Simulation summary

When cubic Hf$_{3}$P$_{4}$ in I$\bar{4}$3d is calculated with r2SCAN meta-GGA, the modulus of rigidity is 81 GPa and the E is 204 GPa. We ran r2SCAN meta-GGA on Ni4Si3 in I4/mmm and found that its enthalpy of formation is -0.35 eV atom⁻¹. When ZrNbAl in Cmmm is calculated with r2SCAN meta-GGA, the atomic volume is 18.6 Å3/atom. We ran r2SCAN meta-GGA on hexagonal lanthanum fluoride (LaF$_{3}$) in P6$_{3}$/m and found that its density is 4.93 g/cm³, its signed distance to the hull of all other phases (positive above) is 46 meV per atom and its cohesive energy is 6.10 eV atom⁻¹. As measured, LaF3 (P-3c1) has a density of 5.94 g/cm³ (given as specific gravity) and a cohesive energy of 6.13 eV per atom (heats of formation).